Simulation summary

Ag3Pd3Sn2 (Pmm2, #25), -2.4% (100) biaxial strain / r2SCAN / d_max from Ag to its first coordination shell 2.984 Å / strain along the (100) plane normal 2.561 %
Au2PdPt (P2/m, #10) / PBE (remark: doubtful) / density of states within about 0.4 eV of the Fermi energy 0.630 states/eV per atom
Ge2O5Zn (Cmcm, #63) / SevenNet-l3i5 (machine-learned potential) / bulk modulus B0 166 GPa
Cu3Ni2 (I4/mmm, #139), uniaxially strained by +2% along [110] / PBE / computed bandgap 0.0 eV
Cs2LiInCl6 (R-3m) / MACE-MPA-0 (machine-learned potential) / formation enthalpy -1.8 eV per atom
Mo3Ni (Pm-3m, #221) / PET-OMat-S (machine-learned potential) (remark: without LO-TO splitting) / highest Γ-point phonon frequency 246 cm-1
BiS4V (P2/m, #10), +1% (100) biaxial strain / PBE+D3(BJ) / cell volume per atom 20 Å^3/atom
CGeSn2 (Pm, #6) / PBEsol / formation enthalpy 0.5 eV per atom
Hf2NS (P4/mmm) / PET-OMAD-S (machine-learned potential) / cell volume per atom 14 Å^3/atom
AlGa2P3 (I-4m2, #119), +2% (001) biaxial strain / PBEsol / a-axis lattice constant 3.931 Å / c lattice constant 16.02 Å / ρ 3.479 g cm⁻³ / average nearest-neighbor distance 2.376 Å / minimum distance from Al to its nearest neighbors 2.377 Å / d_max from Al to its first coordination shell 2.377 Å
Cu2HfMgO4 (P-6m2, #187) / PET-OMat-S (machine-learned potential) (remark: without LO-TO splitting) / highest Γ-point phonon frequency 521 cm-1
Zn2ZrTiO6 (R3) / SevenNet-0 (machine-learned potential) / cell volume per atom 12 Å^3/atom